Computed values

PBEsol predicts that the $\mathrm{Pb_{Ge}}$ defect in scandium monogermanide (ScGe) (Pnma, orthorhombic) (with 25% lead) has a density of states within about 0.4 eV of the Fermi energy of 0.542 states/eV per atom.

HSE06 predicts that SrGeS$_3$ (Pm-3m, cubic) has a density of states within about 0.4 eV of the Fermi energy of 0.361 states/eV per atom.

HISS gives HfIrRhSn (I-4m2, tetragonal) (remark: doubtful: the average over energy may be far from the value at the Fermi level itself, and can even change the other way) a density of states within about 0.4 eV of the Fermi energy of 0.088 states/eV per atom.

PBEsol gives the $\mathrm{Ag_{Rh}}$ defect in L12 VRh$_3$ (1 of 24 replaced) a density of states within about 0.4 eV of the Fermi energy of 0.786 states/eV per atom.